AM05 run on MgPt5P (space group P4/mmm), Sb_P, 1 in 4 (remark: doubtful: it includes the strain energy of another functional's geometry) finished: substitution energy = 1.83 eV